Simulation summary

HSEsol run on ZnY₃N [Pm3̄m], keeping the MgY₃N lattice finished: calculated energy gap = 0.00 eV
MGGAC run on ZrMoSi₂ [Pmm2] finished: calculated energy gap = 0.00 eV
DD-r2SCANH run on PbZn₃S₄ [P4̄3m], keeping the HgZn₃S₄ lattice finished: calculated energy gap = 1.88 eV
HSE06 run on Pb₃Sn₂Se₅ [R3̄m] finished: calculated energy gap = 0.27 eV
PBEsol0 run on Ag2HgSnS2Se2 [Fmm2], +2.4% biaxial strain in the (001) plane, other dimensions held finished: calculated energy gap = 1.06 eV
PBE0 run on In₂Al₂AsSb₃ [Pmm2] finished: calculated energy gap = 1.53 eV
HSE06 run on alpha-BaZrP2O8 [C2/m] finished: calculated energy gap = 6.16 eV
HSE06 run on InAlN₂ [P3m1], at 2 GPa finished: calculated energy gap = 2.14 eV; vs expt.: Al0.5In0.5N (alloy, wurtzite, P63mc): optical gap 2.56 eV (film, sputtered on sapphire, degenerate n-type 10^20-10^21 cm-3, Burstein-Moss shifted)